Calculated properties

- substitutional Ag at the Ni site 0.1 Å below the Ni/Si-terminated NiSi(010) surface, b < a < c setting: RPBE on rescaled rev-vdW-DF2 geometries (remark: the same calculation in rev-vdW-DF2 missed its lab check on pure metals) substitution energy (Ag taken from solid Ag, Ni returned to ferromagnetic solid Ni) 0.72 eV, segregation energy (from the like site 5.0 Å deep, negative if this site is favored) -1.63 eV
- amorphous In-Ga-Zn oxide (In:Ga:Zn = 2:1:2), O atom (bonded to 2 In and 1 Ga; 2.74 Å from the defect) at interstitial H (charge -1; as H on metal; nearest metals Zn at 1.7 Å, Zn at 1.7 Å, In at 3.2 Å, In at 3.2 Å and Zn at 3.5 Å): HSE06 on r2SCAN geometries (remark: such values missed their lab check; a learned potential made the glass; usually not the lowest form at this charge) quadrupole coupling C_Q of ¹⁷O 6.35 MHz
- O₃(ads) → O₂(ads) + O(ads) on Ru(101̄5) with 1.2 nm⁻² of preadsorbed 2,4-dimethylpentadienyl, 1.69 nm² cell, dmpd: 2,4-dimethylpentadienyl: r2SCAN+rVV10//rev-vdW-DF2 (remark: not checked against measurements; an adsorbed state may be short-lived; it may split as it lands) reaction energy (each species adsorbed separately) -3.53 eV
- amorphous In-Zn oxide (In:Zn = 1:3), O atom (bonded to 2 In and 2 Zn; 3.14 Å from the defect) at an O vacancy (charge 0; the missing O was bonded to 2 In and 2 Zn; nearest metals Zn at 1.8 Å, In at 2.2 Å, In at 2.2 Å, Zn at 2.4 Å and Zn at 3.1 Å): HSE06 on r2SCAN geometries (remark: such values missed their lab check; a learned potential made the glass; it may ionize in a larger cell) quadrupole coupling C_Q of ¹⁷O 3.86 MHz
- reconstructed amorphous Al₂O₃ with OH, then OH replaced by Cl at 5.4 per nm², recoil ejection of AlCl2 from the surface, whole AlCl₂ group kicked along the outward surface normal, 2 Al–O bonds to the surface, group's Al atom 1.77 Å below the topmost atom, 1.11 nm² cell, 0 K: r2SCAN+rVV10 on r2SCAN geometries (remark: not checked against measurements; a learned potential made the glass) frozen-atom removal energy (to take neutral AlCl2 far away with every atom frozen) 8.38 eV
- hydroxylated monoclinic HfO2(-111), with 2.3 terminal OH and 2.3 bridging OH per nm², band of the bend of OH bonded to Ga and Hf (the lower in wavenumber of 2 such; one mode per cell) at the reacting site after the step O-H* + GaEt3 → O-GaEt2* + C2H6, 1.3 nm² cell: rev-vdW-DF2 (remark: not checked against measurements; the product may have lower forms) infrared intensity (per cell, field normal to the surface) 0.9 km/mol
- amorphous oxide of Ga and Zn in the atomic ratio 1:1, O atom (neighbours Ga at 1.90 Å (which has 4 O), Zn at 1.95 Å (5 O), Zn at 1.96 Å (4 O); 2.51 Å from the defect) at interstitial H (charge -1; as H on metal; nearest metals Zn at 1.6 Å, Ga at 1.8 Å, Zn at 2.4 Å, Ga at 3.0 Å and Zn at 3.1 Å): r2SCAN meta-GGA (remark: such values missed their lab check; a learned potential made the glass; usually not the lowest form at this charge) quadrupole coupling C_Q of ¹⁷O 4.30 MHz, field-gradient asymmetry η 0.21
- Si-I, magnesium interstitial, charge +1, spin 1/2, about Td symmetry, nucleus: Si with 4 Si at 2.36 Å, 4.73 Å from the atom with the most spin, mean of 4 alike: DD-PBE0 on HSE06 geometries (remark: probably depends on the cell's size; sensitive to the k-mesh; the isotropic part lacks core polarization) isotropic ²⁹Si hyperfine coupling a -24.9 MHz, axial ²⁹Si hyperfine coupling b (A∥ = a + 2b) -0.33 MHz
- hexagonal WC in P6̄m2, hexagonal, interstitial osmium diffusion: r2SCAN meta-GGA Bader charge of Os (in the lowest state) -0.36 e, magnetic moment of Os (in the lowest state) 0 μB, relaxation volume (in the lowest state) 24.2 Å³, shortest Os-C distance (in the lowest state) 1.84 Å, shortest Os-W distance (in the lowest state) 2.34 Å
- rutile TiO2 with 4 Zn for Ti and 8 Ta for Ti in 12 formula units, lowest arrangement found, stress-free, space group P42/mnm: GGA-PBEsol (remark: not checked against measurements) lowest zone-center optical phonon (36-atom cell, no LO-TO splitting) 34 cm-1, highest zone-center optical phonon (36-atom cell, no LO-TO splitting) 878 cm-1
- w-AlN, pair made of zinc substituting for aluminum and titanium substituting for aluminum, charge +1, spin 1/2, about Cs symmetry, nucleus: N with 4 Al at 1.89 to 1.90 Å, 2.93 Å from the atom with the most spin: r2SCAN on HSE06 geometries (remark: in a test radical the isotropic part was over 25% off the all-electron value) isotropic ¹⁴N hyperfine coupling a 3.78 MHz, axial ¹⁴N hyperfine coupling b (A∥ = a + 2b) 2.89 MHz
- the transition state of the gas-phase protolysis SiH2I2 + (CH3)3CNH2 → SiHI2NHC(CH3)3 + H2, singlet path: ωB97X-D3(BJ) H-H distance (forming bond) 1.08 Å, H-H Mayer bond order (forming bond) 0.43
- galena (PbS) in Fm-3m, Mn on Pb's site, with the pure elements as reservoirs: rev-vdW-DF2 with HSE06 band edges (remark: not checked against measurements) formation energy with Fermi level in mid gap 0.35 eV, most stable charge with Fermi level in mid gap 0.00 e
- 4H-SiC, pair made of the carbon self-interstitial and vanadium substituting for silicon, 4H polytype, charge 0, Cs symmetry, local vibrational mode: the 2nd highest of 3, an asymmetric Si-C-V stretch: r2SCAN meta-GGA (remark: may lie within the host's longitudinal optical band) isotope shift of the harmonic wavenumber (¹³C in place of ¹²C at the defect's C) -20.4 cm-1
- distorted form of the adsorbate-free c-TaN(100) surface, surface Ta atom (bonded to 5 N, and to 2 C of the adsorbate; 0.6 Å below the adsorbate-free surface's top heavy atom) beside intact adsorbed MgCp2, adsorbed at an areal density of 0.65/nm²: PBEsol ΔSCF on r2SCAN+rVV10 geometries (remark: its lab check passed, but had no case like this; the thin slab distorts; the surface is metastable, as it has a lower form; partly dissociated, with a bond stretched by over 18%; the slab is probably too thin, so it may be 0.4 eV off) core-level Ta 4f7/2 binding-energy shift (relative to the substrate's own line) -0.14 eV
- H_i defect in amorphous In-Mg-Zn oxide, cation ratio In:Mg:Zn = 3:1:2, site-averaged value: r2SCAN + transition-state theory (remark: a learned potential made the glass; not checked against measurements) log10 of the lowest-barrier hop's rate per second (charge +1, the proton moves to another O, at 100 °C) 6.5, log10 of the lowest-barrier hop's rate per second (charge +1, the proton moves to another O, at 250 °C) 8.2, log10 of the lowest-barrier hop's rate per second (charge +1, the proton moves to another O, at 400 °C) 9.2
- cubic TiC in Fm3̄m, cubic, iridium substituting for carbon: r2SCAN meta-GGA Bader charge of Ir -1.04 e, magnetic moment of Ir 0 μB, relaxation volume 16.5 Å³, shortest Ir-Ti distance 2.24 Å, shortest Ir-C distance 2.40 Å
- wurtzite GaN in P63mc, Al on Ga's site next to a vacancy of N, net spin 1 μB at charge +2 and 0 μB at charge +1: HSE06 + one-dimensional multiphonon theory (remark: one charge is never the lowest (negative U); the pair isn't bound at some charges; such values missed their lab check badly, and real capture can be far faster) direct multiphonon capture cross-section at 300 K (hole capture at charge +1) 6.3e-20 cm², direct multiphonon capture cross-section at 150 K (hole capture at charge +1) 7e-21 cm², direct multiphonon capture cross-section at 450 K (hole capture at charge +1) 1.7e-19 cm², direct multiphonon capture coefficient at 300 K (hole capture at charge +1) 6.3e-13 cm³/s, activation energy of the capture cross-section near 300 K (hole capture at charge +1) 0.07 eV
- non-crystalline In–Ga–Zn oxide with [In]:[Ga]:[Zn] = 4:1:1, In atom (bonded to 6 O; 3.23 Å from the defect) at an O vacancy holding one H (charge +1; as H on metal; the missing O was bonded to 3 In and 1 Zn; nearest metals In at 2.2 Å, In at 2.3 Å, Zn at 2.5 Å, In at 2.6 Å and Ga at 3.3 Å): HSE06 on r2SCAN geometries (remark: such values missed their lab check, which had only other elements; a learned potential made the glass) quadrupole coupling C_Q of ¹¹⁵In 259 MHz
- clean (110) surface of molybdenum, band of the up-and-down vibration of H bonded to three Mo (mixed with the in-plane vibration of H bonded to three Mo; one mode per cell) at the reacting site after the step BH3 → BH2* + H*, 1.1 nm² surface cell: r2SCAN+rVV10 (remark: the product may have lower forms) share of the named motion in the band 68 %
- reaction Ni(dmap)2(g) + AlH3(N(CH3)3)(g) → NiAl(s) + 2 CH3N(CH3)CH2C(CH3)O(g) + N(CH3)3(g) + 5/2 H2(g), dmap: 1-dimethylamino-2-propoxide: r2SCAN+rVV10//rev-vdW-DF2 (remark: this method missed its lab check, putting depositions too far uphill) electronic reaction energy 0.09 eV, reaction free energy with each gas at 1 bar (200 °C) -3.04 eV, reaction free energy with each gas at 1 bar (300 °C) -3.61 eV, reaction free energy with each gas at 1 bar (400 °C) -4.19 eV
- ZrF₃I + HI → ZrF₂I₂ + HF (gas-phase protonolysis): PW6B95-D3(BJ)//ωB97X-D3(BJ) (remark: the same calculation in ωB97M-V missed its lab check on activation energies; the saddle lies below the separated products) activation enthalpy at 298 K (from separated reactants, singlet path) 32.9 kJ/mol
- monoclinic (P21/c) Hf0.5Zr0.5O2 with S on 1.56% of the anion sites, stress-free, one quasi-random Hf16Zr16O63S cell: HSE06 hybrid DFT (remark: not checked against measurements) calculated band gap (counting any defect levels) 4.51 eV
- beta-Si₃N₄ in P6₃/m, hexagonal, pair made of an oxygen interstitial and phosphorus substituting for silicon, net spin moment: 0 μB for charge +1, 1 μB for charge 0, metastable defect configuration for charge +1: HSE06 hybrid DFT (remark: it has rearranged away from the named sites; the pair isn't bound at some charges; one vibration describes it poorly; such values missed their lab check) effective phonon energy (charge +1, along the +1/0 configuration coordinate) 87 meV, Huang Rhys factor (charge 0, from the geometry of charge +1) 100, effective phonon energy (charge 0, along the +1/0 configuration coordinate) 38 meV